Simulation summary

Crystal  System  Method  Remark  Result
the reaction CH2C(CH2)NH2* → CH2C(CH2)NH* + H* on Al-terminated θ-CuAl2(001)  -  rev-vdW-DF2  not checked against measurements; the surface itself rearranges  reaction energy (each species adsorbed separately) -0.60 eV
SiHF3* → SiHF2* + F* on the Si-terminated Mo3Si(110) surface  -  r2SCAN+rVV10//rev-vdW-DF2  not checked against measurements  reaction energy (each species adsorbed separately) 0.17 eV
CH3C(C)NC* fragmentation step giving CH3CC* + CN* on an Ni(111) slab  -  optB88-vdW//rev-vdW-DF2  not checked against measurements  reaction energy (each species adsorbed separately) 0.11 eV
H-transfer step from adsorbed CH2NH to the Ru(10-11) surface, CH2NH* → CH2N* + H*  -  r2SCAN+rVV10//rev-vdW-DF2  not checked against measurements  reaction energy (each species adsorbed separately) -0.33 eV
Si0.5Ge0.5(100)-(2×1), with one H on each dimer atom  etch step (*Si)Ge(OH)3 + H2O(g) → *SiH + Ge(OH)4(g) (H2O breaking the last Ge-Si back bond; once the site has reacted with 2 H2O), at the Ge that starts bonded to O at 1.78, O at 1.79, O at 1.80 and Si at 2.39 Å, whose 2.39 Å bond breaks, 1.22 nm² cell  r2SCAN+rVV10  not checked against measurements; may include the relief of strain in an etched pit; one random arrangement of the alloy  reaction energy (from the separated reactants to the separated products) 0.14 eV; reaction energy (from the separated reactants to the adsorbed products, before desorption) -0.32 eV; desorption energy of the gaseous product 0.46 eV
MoOCl3* + Zn* → MoOCl2* + ZnCl* step on the (110) surface of Mo  -  RPBE//rev-vdW-DF2  this method puts whole depositions too far uphill  reaction energy (each species adsorbed separately) -0.04 eV
the reaction Ir(cyclo[CCHCHCHCH])(CO)2* → Ir(CO)2* + cyclo[CCHCHCHCH]* on Ir(211)  -  rev-vdW-DF2  this method puts whole depositions too far uphill  reaction energy (each species adsorbed separately) 0.06 eV
dissociation of adsorbed Al(CH3)2ClF into adsorbed Al(CH3)2Cl and F on the Al/Ir-terminated IrAl(110) surface  -  r2SCAN+rVV10//rev-vdW-DF2  this method puts whole depositions too far uphill  reaction energy (each species adsorbed separately) 0.58 eV
amorphous Al2O3 with 7.2 OH/nm²  reaction O-H* + MoO2Br2 → O-MoO2Br* + HBr at a full inhibitor layer of bis(dimethylamino)dimethylsilane (bound by SiMe2(NMe2)2 + H* → SiC4H12N* + C2H7N; 1.8 per nm²), 1.11 nm² supercell  HSE06-D3(BJ)//r2SCAN+rVV10  not checked against measurements; one patch of a glass that a learned potential made; the slab has a lower form  reaction energy (from the separated reactants to the separated products) -0.35 eV
hydrogen-terminated Si(110) surface  reaction SiH3(g) + H* → SiH4(g) (abstraction by a radical) at a surface Si atom, 1.25 nm² surface cell  HSE06-D3(BJ)//r2SCAN+rVV10 with a ωB97M-V cluster correction  not checked against measurements  reaction energy (from the separated reactants to the separated products) -0.56 eV; reaction energy (from the separated reactants to the adsorbed products, before desorption) -0.76 eV; desorption energy of the gaseous product 0.20 eV
H-transfer step from adsorbed CH3NCH2 to the W(110) surface, CH3NCH2* → CH3NCH* + H*  -  RPBE//rev-vdW-DF2  not checked against measurements  reaction energy (each species adsorbed separately) -0.67 eV
reaction ZrCpCl* → ZrCl* + (Cp)* on Si-terminated ZrSi2(021) (axes c < a < b)  -  RPBE//rev-vdW-DF2  this method puts whole depositions too far uphill  reaction energy (each species adsorbed separately) 1.04 eV